Calculated properties

Q: What does transition-state theory on r²SCAN+rVV10 give for the reaction [C2H2N3]* + MoO2Cl2 → Cl* + [C2H2N3]MoO2Cl at a full inhibitor layer of 1,2,4-triazole (bound by triazole + OH* → C2H2N3* + H2O; 3.4 per nm²) on a-SiO2 slab with 4.1 surface OH per nm² (1.45 nm² surface unit cell, gas-phase pressure of 10 Pa) (remark: not checked against measurements; from a constrained structure, not a true saddle; one patch of a glass that a learned potential made; the slab has a lower form; with estimated vibrations)?
A: The Arrhenius activation energy referenced to the adsorbed state at 400 °C is 1.82 eV, the log10 of the first-order pre-exponential factor for reaction of the adsorbed species in s⁻¹ at 400 °C is 13.2, the log10 of the surface reaction rate constant relative to the adsorbed state, k in s⁻¹, T = 400 °C is -0.4, the log10 of the back-reaction rate constant in s⁻¹ at 400 °C is 5.6 and the log10 of the reaction probability at 400 °C is -10.7.